First-principles data

When the gas-phase protolysis Nb((CH3)3CN)(N(CH3)2)3 + (CH3)3CNH2 → Nb((CH3)3CNH)((CH3)3CN)(N(CH3)2)2 + HN(CH3)2 is calculated with ωB97X-D3(BJ), the activation entropy at 298 K and 1 bar relative to the separated reactants on the singlet surface is -203.4 J/(mol K) and the zero-point energy correction to the activation enthalpy from separated reactants (singlet pathway) is -5.5 kJ/mol. We ran ωB97X-D3(BJ) on the gas-phase abstraction Cu(P(CH3)3)(acac) + NH2 → Cu(CH3C(O)CHC(CH2)O)(P(CH3)3) + NH3 (acac: acetylacetonate) and found that its molar activation entropy from infinitely separated reactants along the doublet reaction path at 1 bar and 298 K is -138.6 J/(mol K) and its zero-point energy correction to the activation enthalpy from separated reactants (doublet pathway) is -1.7 kJ/mol. When the gas-phase reaction Al(iPr-amd)I2 → Al(CH3)I2 + CH3CH(CH3)NCNCH(CH3)CH3 (iPr-amd: N,N'-diisopropylacetamidinate) is calculated with PBE0-D3(BJ) (remark: the same calculation in ωB97M-V missed its lab check on main-group barriers; the saddle lies below the separated products; a bond opens before this saddle, over an unknown barrier), the entropy of activation at 298 K and 1 bar for a single step is 12 J/(mol K).